First-principles data

[PBE0-D3(BJ)/SMD//B3LYP-D4 with no outer waters] aqueous conversion of [Sn(SO4)2]²⁻ (distorted pyramidal, with the ion at the apex, singlet, ligand bound by 4 sulfuryl O) to [Sn(SO4)2(H2O)]²⁻ (seesaw, singlet, ligand bound by 3 sulfuryl O), balanced by liquid water; ligand, in any protonation state: sulfate (remark: not checked against measurements): standard Gibbs energy change at 25 °C = 1.0 kJ/mol